When monoclinic TaWSe₄ (P2/m, #10) is calculated with r²SCAN+D4, the cell volume per atom is 22 Å³/atom. We ran DFT-r2SCAN on the hexagonal ScZrNi₆(101̄0) surface (P6̄m2, #187) and found that its γ_surf is 2.1 J/m². When orthorhombic Zr₂Cu₂Ga₃ (Cmcm, #63) is calculated with DFT-r2SCAN, the cell volume per atom is 16 Å³/atom. We ran r²SCAN, from the Fermi surface on Ti3Au2B4 (P-3m1) and found that its mean plasma energy ħω_p is 2.80 eV.